{"compound": "rhombohedral FeCo₃Ni₃", "space_group": "R3m", "system": "(112̄0) face, 6.1 Å film", "method": "DFT (PBEsol)", "WF [eV]": 4.5}
{"compound": "rhombohedral LaNiCu₂", "space_group": "R3m", "system": "(112̄0) face, 8.2 Å film", "method": "DFT (r2SCAN)", "WF [eV]": 3.4}
{"compound": "monoclinic Y₃Au₄Ga₂", "space_group": "C2/m", "system": "(110) face, 8.2 Å film", "method": "r²SCAN+SOC", "WF [eV]": 3.5}
{"compound": "MgLa2Zn", "space_group": "Fm-3m", "system": "(110) surface, 5.4 Å film", "method": "hybrid DFT (HSE06)", "WF [eV]": 3.1}
{"compound": "MgInBi", "space_group": "F-43m", "system": "(110) surface, 5.0 Å film", "method": "SG4", "remark": "doubtful", "WF [eV]": 3.6}
{"compound": "orthorhombic IrIn₃", "space_group": "Pnma", "system": "(100) face, 11.2 Å film", "method": "HSEsol", "WF [eV]": 4.4}
{"compound": "trigonal Y₃GeTe₂", "space_group": "P3̄m1", "system": "(112̄0) face, 8.5 Å film", "method": "DFT (LDA)", "WF [eV]": 3.7}
{"compound": "tetragonal TiNi₂Cu", "space_group": "P4/mmm", "system": "(110) face, 6.4 Å film", "method": "vdW-DF3-opt1", "WF [eV]": 4.8}
{"compound": "HfPtPdCu", "space_group": "I-4m2", "system": "(100) surface, 4.0 Å film", "method": "r²SCAN+SOC", "WF [eV]": 4.5}
{"compound": "rhombohedral Sr₂Ca₂Zn₃", "space_group": "R3̄m", "system": "(0001) face, 8.8 Å film", "method": "hybrid DFT (HSE06)", "WF [eV]": 2.4}
{"compound": "In3B2PAs4", "space_group": "Imm2", "system": "(100) surface, 7.6 Å film", "method": "DFT (LDA)", "WF [eV]": 4.6}
{"compound": "ScTiIr", "system": "(001) thin film, about 8 Å thick (on the ordered crystal's own axes)", "method": "DFT (r2SCAN)", "WF [eV]": 3.2}
{"compound": "tetragonal ZrFe₄Si₂", "space_group": "P4₂/mnm", "system": "(001) face, 9.2 Å film", "method": "DFT (PBEsol)", "WF [eV]": 4.7}
{"compound": "orthorhombic Pd₂Al", "space_group": "Pnma", "system": "(100) face, 10.8 Å film", "method": "v2-sregTM", "WF [eV]": 4.3}
{"compound": "tetragonal Ca₄Al₂N", "space_group": "I4₁/amd", "system": "(110) face, 6.8 Å film", "method": "DFT (LDA)", "WF [eV]": 2.7}
{"compound": "Sc2ZrN3", "space_group": "P-3m1", "system": "(10-10) surface, 11.0 Å film", "method": "MS1", "WF [eV]": 3.9}